Compound; Symmetry; System; Functional; Remark; Result; experimental value
zinc-blende GaP; -; cell parameters taken from AlP; GW (G0W0@PBE); -; calculated band gap 2.23 eV; GaP (F-43m): band gap = 2.3 eV (p-type)
ZnAlPS; R3m, No. 160; -; PBEsol; -; "elastic constant C13 45.82 GPa; elastic constant C33 155.2 GPa; elastic constant C44 35.41 GPa"; -
Pd5CdAs; P4/mmm, No. 123; uniaxially strained by -2.25% along [001], zero transverse strain; PBE; -; "mean distance to the nearest neighbour 2.597 Å; shortest distance from Pd to its first shell of neighbours 2.495 Å; longest distance from Pd to its first shell of neighbours 2.864 Å"; -
Gd2CuHgAl6; P4mm, No. 99; -; PBE+U; -; largest spin moment on one atom 6.940 μB; -
LaLuSe3; P2_1/m, No. 11; -; MACE-MPA-0+D3(BJ) (machine-learned potential); doubtful: it relaxed to a cell whose proportions differ from the given one's by over 8%; volume 27.6 Å³/atom; -
Bi2Te; P4/nmm; -; PBE+D3(BJ); -; volume 30.0 Å³/atom; -
In2AlSb3; I-4m2, No. 119; +0.5% (001) biaxial strain; r2SCAN; -; lowest optical phonon at the zone centre (negative if imaginary) 42.24 cm⁻¹; -
ZrGeO4; Cmmm, No. 65; -; MS2; -; mean electron mass 0.35 m_e; -
monoclinic ZrO2; -; -2.25% (010) biaxial strain; LDA; -; mean electron mass 1.20 m_e; -
ZrN; P63/mmc; +3% biaxial strain in the (0001) plane; r2SCAN; -; density of states within about 0.2 eV of the Fermi level 0.238 states/eV per atom; -
MgZnRh4O8; F-43m, No. 216; -; PBEsol; -; "lattice constant a 8.545 Å; density 6.700 g/cm³; mean distance to the nearest neighbour 2.016 Å"; -
AlSb; F-43m, No. 216; -; PBE+D3(BJ); doubtful: the k-points may have missed a band edge, or a crossing of bands; calculated band gap 1.28 eV; band gap = 1.6 eV (sphalerite, 298 K)